DFT results

Task: estimate the GFN1-xTB (tight binding) result for Zr₂SSe₃ (space group P3m1) (remark: doubtful: it relaxed to a cell whose proportions differ from the given one's by over 8%).
Answer: DOS near E_F (about ±0.2 eV) 0.304 states/eV per atom, Voigt–Reuss–Hill shear modulus 12.78 GPa, aggregate Young's modulus Y (VRH) 35.22 GPa, elastic stiffness constant C11 104.0 GPa, elastic stiffness constant C12 46.25 GPa and elastic stiffness constant C13 20.80 GPa

Task: estimate the GGA-PBEsol result for fluorite-type LaH₂ (-0.75% uniaxial strain along [001]).
Answer: DOS near E_F (about ±0.2 eV) 0.318 states/eV per atom, average v_F 5.072 10⁵ m/s, strain energy 0.144 meV atom⁻¹ and σ (uniaxial, tension positive) -0.413 GPa